Computed values

monoclinic CaCdSn2Se4 in P2/m, no. 10, substitutional Li on the Ca site, in the growth that favours it most; r²SCAN+rVV10 with HSE06 band edges; defect formation energy at the valence band maximum (q = 0) 0.03 eV; defect formation energy at the valence band maximum (q = -1) 0.03 eV
orthorhombic BaAu2SnS4 in C2221, no. 20, substitutional Cr on the Sn site, in the growth that favours it most; r²SCAN+rVV10 with HSE06 band edges (remark: further charges may be stable); defect formation energy at the valence band maximum (q = 0) 1.28 eV; defect formation energy at the valence band maximum (q = -1) 2.06 eV; defect formation energy at the valence band maximum (q = -2) 3.65 eV